crystal  space group  case  method  remark  result
Y5Si3  P63/mcm  -  BEEF-vdW  -  electronic DOS in a window of about ±0.4 eV centered on the Fermi energy 0.657 states/eV per atom
TiWO5  Cm  -  r2SCAN  -  harmonic average of the effective mass of holes over crystal directions 2.280 mₑ
Fe4Pd5  I4/mmm  (110) surface, 11.3 Å film  PBEsol  -  electronic DOS in a window of about ±0.2 eV centered on the Fermi energy 0.983 states/eV per atom; spin polarisation near the Fermi level -68.70 %; max. atomic spin moment m_s 3.177 μ_B
PdRhFe  P4/nmm, no. 129  -  LDA  -  net spin moment 0.94 Bohr magnetons per atom
VSe2H  R3m, no. 160  2D sheet, thickness of 5 layers  r2SCAN+D3(BJ)  doubtful  IP 5.48 eV
CaMgCu  Pbcm  (100) surface, 17.1 Å film  vdW-DF2  doubtful: it includes the strain energy of another functional's geometry  surface energy γ 0.79 J m-2
KAs2(0 1 0) surface  C2/m, no. 12  10.9 Å thick film  TM  doubtful: it includes the strain energy of another functional's geometry  surface energy γ 0.50 J m-2
zirconium disilicide  Cmcm, no. 63  Mn on the Si site (Mn_Si) (next to 2 Si and 6 Zr), 1 out of 36  HSE06  -  electronic DOS in a window of about ±0.4 eV centered on the Fermi energy 0.180 states/eV per atom; spin polarisation near the Fermi level -0.30 %; total spin magnetic moment of the cell 4.647 μ_B; max. atomic spin moment m_s 4.178 μ_B
Sc4Sb3S  Cmmm  -  LDA  -  electronic DOS in a window of about ±0.4 eV centered on the Fermi energy 0.385 states/eV per atom
SnAlTi4C2(11-20) surface  P-6m2, no. 187  7.7 Å thick film  r2SCAN  -  electronic DOS in a window of about ±0.2 eV centered on the Fermi energy 0.621 states/eV per atom
TiCaSb2  R-3m, no. 166  Ga on the Ti site (Ga_Ti), 1 out of 7  PET-OMAD-S (machine-learned potential)  -  ΔE_sub 1.51 eV
Ag4PdSr  F-43m, no. 216  neutral Sr vacancy (V_Sr), vs. pure elements, 24 atoms/cell  PBEsol  -  E_f 3.30 eV
Ru2Ta(0 0 1) surface  I4_1/amd, no. 141  6.0 Å thick film  PBEsol  -  surface energy γ 3.03 J m-2
δ′-dititanium nitride(1 0 1) surface  I4_1/amd, no. 141  7.4 Å thick film  PBEsol  -  electronic DOS in a window of about ±0.2 eV centered on the Fermi energy 0.956 states/eV per atom
BaHOCl(0 1 0) surface  Pnma, no. 62  4.8 Å thick film  HSE12  -  IP 7.23 eV
BeHgZnTe3  Imm2  (010) surface, 4.3 Å film  HSE06  -  average distance from each atom to its closest neighbor 2.503 angstrom; slab thickness d between the centres of the outermost atoms 3.668 angstrom; minimum nearest-neighbour distance 2.342 angstrom